{"formula": "La6CoIrPt2", "sg": "R3", "xc": "DFT (r2SCAN)", "interband ε_2 at 3 eV": 9.8, "interband ε_2 at 5 eV": 7.3}
{"formula": "HfIrGe", "sg": "P-62m", "xc": "DFT (r2SCAN)", "interband ε_2 at 0.5 eV": 1.9, "interband ε_2 at 0.75 eV": 3.0, "interband ε_2 at 1 eV": 8.1, "interband ε_2 at 1.25 eV": 10, "interband ε_2 at 1.5 eV": 18, "interband ε_2 at 2 eV": 17}